When a Nb$_3$Ru$_5$B$_2$(210) slab (P4/mbm) (outermost layer 2 B (out of Ru$_2$B$_2$), subsurface Ru and, on the other side, outermost layer 2 Ru (out of Ru$_2$B$_2$), subsurface Nb) is calculated with r2SCAN meta-GGA, the average surface energy of the two slab faces is 3.13 J/m2 and the directionally averaged mean tensile surface stress f is 1.6 N/m.
When an ordered Hg$_{0.5}$Cd$_{0.5}$S(01-18) slab (R3m) (outermost layer CdS (out of HgCdS$_2$), subsurface HgCdS$_2$ and, on the other side, outermost layer HgS (out of HgCdS$_2$), subsurface HgCdS$_2$) is calculated with r²SCAN+rVV10, the average surface energy of the two slab faces is 0.52 J/m2 and the directionally averaged mean tensile surface stress f is 0.2 N/m.
When a TiP$_2$S$_6$(111) slab (Fdd2) (outermost layer a half-occupied layer of S, subsurface P and, on the other side, outermost layer a half-occupied layer of S, subsurface S, S, S and TiP) is calculated with r2SCAN meta-GGA, the average surface energy of the two slab faces is 0.20 J/m2 and the directionally averaged mean tensile surface stress f is 0.1 N/m.
We ran r2SCAN meta-GGA on the (101) surface of VPd6In (P4/mmm) (ending in Pd over PdIn and, on the other side, ending in Pd over VPd) and found that its average surface energy of the two slab faces is 1.81 J/m2 and its directionally averaged mean tensile surface stress f is 1.4 N/m.
We ran r2SCAN meta-GGA on an YIrSi$_3$(101) slab (I4mm) (outermost layer Y, subsurface Si and, on the other side, outermost layer Si, subsurface Si and Ir) and found that its average surface energy of the two slab faces is 1.37 J/m2 and its directionally averaged mean tensile surface stress f is 1.5 N/m.
When a Mg$_2$HgSe$_3$(33-1) slab (Cc) (outermost layer Mg$_2$HgSe$_3$, subsurface Mg$_2$HgSe$_3$) is calculated with r²SCAN+rVV10, the average surface energy of the two slab faces is 0.51 J/m2 and the directionally averaged mean tensile surface stress f is 0.2 N/m.
When a WNiP$_2$(0001) slab (P6$_3$/mmc) (outermost layer Ni, subsurface P and, on the other side, outermost layer P, subsurface W) is calculated with r2SCAN meta-GGA, the average surface energy of the two slab faces is 1.88 J/m2 and the directionally averaged mean tensile surface stress f is 3.2 N/m.
When the (111) surface of ThRhSb (F-43m) (ending in Sb over Rh and, on the other side, ending in Th over Rh) is calculated with r²SCAN+rVV10, the average surface energy of the two slab faces is 1.86 J/m2 and the directionally averaged mean tensile surface stress f is 1.5 N/m.
When the (101) surface of PrRhGe3 (I4mm) (ending in half a plane of Pr over Ge) is calculated with r2SCAN meta-GGA, the average surface energy of the two slab faces is 1.14 J/m2 and the directionally averaged mean tensile surface stress f is 1.5 N/m.
We ran r2SCAN meta-GGA on a NiCu$_3$(010) slab (Pmmm) (outermost layer NiCu, subsurface 2 Cu and, on the other side, outermost layer 2 Cu, subsurface NiCu) and found that its average surface energy of the two slab faces is 2.00 J/m2 and its directionally averaged mean tensile surface stress f is 2.2 N/m.
When a Mg$_2$MnRh$_5$B$_2$(001) slab (P4/mbm) (outermost layer Mg$_2$MnB$_2$, subsurface 5 Rh and, on the other side, outermost layer 5 Rh, subsurface Mg$_2$MnB$_2$) is calculated with r2SCAN meta-GGA, the average surface energy of the two slab faces is 2.38 J/m2 and the directionally averaged mean tensile surface stress f is 1.6 N/m.
When a ScCuGe(10-10) slab (P-62m) (outermost layer a half-occupied layer of Cu, subsurface Ge and, on the other side, outermost layer a half-occupied layer of Cu, subsurface ScCuGe) is calculated with r2SCAN meta-GGA, the average surface energy of the two slab faces is 1.76 J/m2 and the directionally averaged mean tensile surface stress f is 0.8 N/m.
We ran r2SCAN meta-GGA on a ZnMn$_2$Se$_4$(100) slab (Fd-3m) (outermost layer a half-occupied layer of Zn, subsurface 2 Se) and found that its average surface energy of the two slab faces is 0.45 J/m2 and its directionally averaged mean tensile surface stress f is 1.6 N/m.
We ran r2SCAN meta-GGA on a Ca$_2$(C$_2$O$_4$)Cl$_2$·2H$_2$O(001) slab (C2/m) (outermost layer 2 H, subsurface 2 O and, on the other side, outermost layer Cl, subsurface Ca) and found that its average surface energy of the two slab faces is 0.34 J/m2 and its directionally averaged mean tensile surface stress f is 0.0 N/m.
We ran r2SCAN meta-GGA on an YRh$_4$ZnIn$_2$(100) slab (P4/mmm) (outermost layer YRh$_2$In, subsurface Rh$_2$ZnIn and, on the other side, outermost layer Rh$_2$ZnIn, subsurface YRh$_2$In) and found that its average surface energy of the two slab faces is 1.51 J/m2 and its directionally averaged mean tensile surface stress f is 2.7 N/m.
We ran r2SCAN meta-GGA on a stannite-type copper zinc germanium sulfide(101) slab (outermost layer a half-occupied layer of Zn, subsurface S) and found that its average surface energy of the two slab faces is 0.65 J/m2 and its directionally averaged mean tensile surface stress f is -0.3 N/m.
We ran r2SCAN meta-GGA on the (110) surface of Ag2BeGeSe4 (I-4) (ending in Se over AgGe and, on the other side, ending in Se over AgBe) and found that its average surface energy of the two slab faces is 0.47 J/m2 and its directionally averaged mean tensile surface stress f is 0.7 N/m.
We ran r2SCAN meta-GGA on a Sr$_3$Ru$_4$Ga$_4$(211) slab (I-43m) (outermost layer Ga, subsurface 2 Ga and, on the other side, outermost layer SrRuGa, subsurface 2 Ru) and found that its average surface energy of the two slab faces is 1.34 J/m2 and its directionally averaged mean tensile surface stress f is 1.3 N/m.
When the (21-30) surface of LaPO4 (P6222) (ending in O (out of LaPO6) over O, LaP (out of La2P2O2), O, 3 O (out of LaPO6), O, O, La2P2O (out of La2P2O2) and O and, on the other side, ending in O (out of La2P2O2) over LaPO3 (out of LaPO6), O, LaPO2 (out of La2P2O2), O, LaPO5 (out of LaPO6) and O) is calculated with r2SCAN meta-GGA, the average surface energy of the two slab faces is 0.65 J/m2, the occupied surface-state energy referenced to the valence band top is 0.44 eV, the onset of empty surface states below the bulk CB edge is 0.34 eV and the directionally averaged mean tensile surface stress f is 1.2 N/m.
We ran r2SCAN meta-GGA on a MnAu(001) slab (P4/mmm) (outermost layer Au, subsurface Mn and, on the other side, outermost layer Mn, subsurface Au) and found that its average surface energy of the two slab faces is 1.47 J/m2 and its directionally averaged mean tensile surface stress f is 1.4 N/m.
When a Zr$_2$Co$_3$Sn$_2$(0001) slab (R3m) (outermost layer Sn, subsurface Co and, on the other side, outermost layer Zr, subsurface Co and Sn) is calculated with r2SCAN meta-GGA, the average surface energy of the two slab faces is 1.60 J/m2 and the directionally averaged mean tensile surface stress f is 1.2 N/m.
When SiC (phase not stated) is measured, the mean surface energy is 2.8 J/m² (ceramic). We ran r2SCAN meta-GGA on a 14H-silicon carbide(10-11) slab (P3m1) (outermost layer SiC (out of Si$_3$C$_3$), subsurface Si, C (out of SiC), Si (out of SiC), C, Si$_2$C$_2$ (out of Si$_3$C$_3$), Si, SiC, C, Si, C, SiC$_2$ (out of Si$_2$C$_2$) and Si$_3$C$_3$ and, on the other side, outermost layer Si (out of Si$_2$C$_2$), subsurface SiC (out of Si$_3$C$_3$), C (out of SiC), Si (out of SiC), Si$_2$C$_2$ (out of Si$_3$C$_3$) and Si$_2$C$_2$) and found that its average surface energy of the two slab faces is 3.98 J/m2 and its directionally averaged mean tensile surface stress f is -1.0 N/m.
We ran r2SCAN meta-GGA on a MgCd$_2$S$_3$(110) slab (Cmc2$_1$) (outermost layer Cd$_2$S$_2$, subsurface MgCdS$_2$ and, on the other side, outermost layer MgCdS$_2$, subsurface MgCdS$_2$) and found that its average surface energy of the two slab faces is 0.49 J/m2 and its directionally averaged mean tensile surface stress f is 0.1 N/m.
We ran r²SCAN+rVV10 on a PbTe$_2$(110) slab (Pa-3) (outermost layer PbTe$_2$ (out of Pb$_2$Te$_2$), subsurface Te and, on the other side, outermost layer Te, subsurface Pb (out of Pb$_2$Te$_2$) and Te) and found that its average surface energy of the two slab faces is 0.37 J/m2 and its directionally averaged mean tensile surface stress f is 0.2 N/m.
When a Sr$_2$Cu$_2$CoO$_2$Se$_2$(101) slab (I4/mmm) (outermost layer Se, subsurface Cu and, on the other side, outermost layer CoO, subsurface Se) is calculated with r2SCAN meta-GGA, the average surface energy of the two slab faces is 0.84 J/m2, the occupied surface-state energy referenced to the valence band top is 0.35 eV and the directionally averaged mean tensile surface stress f is 0.9 N/m.
When a Tm$_3$Al$_2$(100) slab (P4$_2$/mnm) (outermost layer 2 Tm, subsurface 2 Al and, on the other side, outermost layer 2 Al, subsurface Tm) is calculated with r2SCAN meta-GGA, the average surface energy of the two slab faces is 1.28 J/m2 and the directionally averaged mean tensile surface stress f is 0.8 N/m.
We ran r2SCAN meta-GGA on a Ta$_4$Rh$_5$Sb$_5$(110) slab (I-4) (outermost layer Sb, subsurface Rh and, on the other side, outermost layer Rh, subsurface TaSb) and found that its average surface energy of the two slab faces is 1.62 J/m2 and its directionally averaged mean tensile surface stress f is 1.5 N/m.
We ran r2SCAN meta-GGA on an α-V$_3$S(101) slab (outermost layer 2 S, subsurface V and, on the other side, outermost layer V, subsurface V and V) and found that its average surface energy of the two slab faces is 2.06 J/m2 and its directionally averaged mean tensile surface stress f is 3.1 N/m.
When a low-temperature Ru$_2$Ge$_3$(110) slab (outermost layer Ge, subsurface Ge and Ge and, on the other side, outermost layer Ge, subsurface Ge and 2 Ru) is calculated with r2SCAN meta-GGA, the average surface energy of the two slab faces is 1.57 J/m2 and the directionally averaged mean tensile surface stress f is 0.9 N/m.
We ran r2SCAN meta-GGA on a calcium tantalum oxynitride(100) slab (Pmc2$_1$) (outermost layer CaO, subsurface O and, on the other side, outermost layer O, subsurface Ta) and found that its average surface energy of the two slab faces is 1.51 J/m2, its occupied surface-state energy referenced to the valence band top is 0.91 eV and its directionally averaged mean tensile surface stress f is 1.1 N/m.
When a ThRhSi$_3$(101) slab (I4mm) (outermost layer a half-occupied layer of Th, subsurface Si) is calculated with r2SCAN meta-GGA, the average surface energy of the two slab faces is 1.58 J/m2 and the directionally averaged mean tensile surface stress f is 1.4 N/m.
We ran r2SCAN meta-GGA on a CsCl-type YbCd(100) slab (outermost layer Yb, subsurface Cd and, on the other side, outermost layer Cd, subsurface Yb) and found that its average surface energy of the two slab faces is 0.99 J/m2 and its directionally averaged mean tensile surface stress f is 0.7 N/m.